Simulation summary

When BeSiO₃ (Ibam, #72) is calculated with DD-RSH-CAM, the computed energy gap is 10.3 eV.

When KAsO2 (Pbcm) is calculated with DD-r2SCANH with spin-orbit coupling, the computed energy gap is 6.7 eV.

We ran DFT-PBE on magnesium ferrite (R3m, #160) and found that its computed energy gap is 0.0 eV.

We ran hybrid DFT (HSE06) on RbMn2AsS (Cmmm) and found that its computed energy gap is 2.0 eV.